Simulation summary

Q: What does LDA give for As5 K3 O9 [P31m, No. 157] (remark: doubtful)?
A: The hole conductivity effective mass (directional harmonic mean) is 1.952 mₑ.

Task: estimate the LDA result for SnPb2SiGe4 [Amm2] (+0.75% biaxial strain in the (010) plane) (remark: doubtful: the average over energy may be far from the value at the Fermi level itself, and can even change the other way).
Answer: density of electronic states g(E) within roughly 0.2 eV on either side of the Fermi level 0.065 states/eV per atom